[DFT-PBEsol] L11 CuNi (R3̄m, No. 166): ΔHf = 0.02 eV per atom
[PET-OMAD-S (machine-learned potential)] MoIr (P6̄m2, No. 187): ΔHf = -0.19 eV per atom
[WC] In6WO12 (R-3) (remark: doubtful: it includes the strain energy of another functional's geometry): ΔHf = -1.75 eV per atom
[DFT (LDA)] WSiC₂ (R3m, No. 160) (remark: doubtful: it includes the strain energy of another functional's geometry): ΔHf = 0.32 eV per atom
[DFT-r2SCAN] Ti₄AlSi₃ (Pm, No. 6): ΔHf = -0.68 eV per atom
[SevenNet-l3i5+D3(BJ) (machine-learned potential)] KAgO2 (P21/c): ΔHf = -0.63 eV per atom
[PBE+D3] Bi₄SeS₄Te (Cm, No. 8): ΔHf = -0.35 eV per atom
[rev-vdW-DF2] SnGeSb₄Te₈ (C2/m, No. 12), 2D form, 1 layer: ΔHf = -0.10 eV per atom
[DFT-PBE] Co₂Ni₃Cu₂ (R3m, No. 160): ΔHf = 0.03 eV per atom
[rev-vdW-DF2] MgZn3I8 (P-3m1): ΔHf = -0.93 eV per atom
[DFT-r2SCAN] Li₄Cd₂SnGeS₈ (Pm, No. 6) (remark: doubtful: it includes the strain energy of another functional's geometry): ΔHf = -1.03 eV per atom
[MACE-MPA-0 (machine-learned potential)] CoCuAl₂ (P4/mmm, No. 123): ΔHf = -0.42 eV per atom
[r2SCAN+SOC] LiSrSbS₃ (P2₁/c, No. 14) (remark: doubtful: it includes the strain energy of another functional's geometry): ΔHf = -1.37 eV per atom
[RPBE] Ag₃Cd₃Sn₂ (Pmm2, No. 25) (remark: doubtful: it includes the strain energy of another functional's geometry): ΔHf = 0.09 eV per atom
[PBE+D3(BJ)] SrSbSe₂F (P4/nmm, No. 129), 2D form, 1 layer: ΔHf = -1.68 eV per atom
[DFT-PBE] NaLiCu2Se2 (P4mm): ΔHf = -0.62 eV per atom